Computed values

[HSE06 hybrid DFT] c-boron nitride, pair made of interstitial hydrogen and carbon incorporated on the boron sublattice (H(i)–C(B)), charge +1, spin 1/2, about C3v symmetry, nucleus: N with 1 H at 1.04 Å and 3 B at 1.53 Å, 2.31 Å from the atom with the most spin: a_iso(¹⁴N) = 36.2 MHz, ¹⁴N anisotropic hyperfine constant b (A∥ = a + 2b) = 14.0 MHz, CQ(¹⁴N) = 0.77 MHz, asymmetry parameter η = 0.00, Voronoi spin population of the atom = 0.197 electrons, s-orbital spin population in the atom's PAW sphere = 0.015 electrons
[r2SCAN on HSE06 geometries] wurtzite gallium(III) nitride, pair made of magnesium incorporated on the gallium sublattice and beryllium incorporated on the gallium sublattice (Mg(Ga)–Be(Ga)), charge -1, spin 1/2, about C1 symmetry, nucleus: N with 1 Be at 1.83 Å, 2 Ga at 1.96 to 1.97 Å and 1 Mg at 2.21 Å, with the most spin (remark: in a test radical the isotropic part was over 25% off the all-electron value): a_iso(¹⁴N) = 35.8 MHz, ¹⁴N anisotropic hyperfine constant b (A∥ = a + 2b) = 26.6 MHz
[PBEsol on HSE06 geometries] wurtzite AlN (P63mc), Pd on Al's site, charge -2, spin 1/2, about Cs symmetry, nucleus: N with 4 Al at 1.89 to 1.91 Å, 3.15 Å from the atom with the most spin: a_iso(¹⁴N) = 9.03 MHz, ¹⁴N anisotropic hyperfine constant b (A∥ = a + 2b) = 1.35 MHz, CQ(¹⁴N) = -0.10 MHz, Voronoi spin population of the atom = 0.030 electrons
[DD-PBE0 on HSE06 geometries] sinoite (disilicon dinitride oxide), pair made of carbon incorporated on the nitrogen sublattice and carbon incorporated on the nitrogen sublattice (C(N)–C(N)), charge -1, spin 1/2, about C1 symmetry, nucleus: N with 3 Si at 1.71 to 1.75 Å, 5.53 Å from the atom with the most spin: a_iso(¹⁴N) = 4.53 MHz, ¹⁴N anisotropic hyperfine constant b (A∥ = a + 2b) = 0.56 MHz, CQ(¹⁴N) = -2.25 MHz, Voronoi spin population of the atom = 0.011 electrons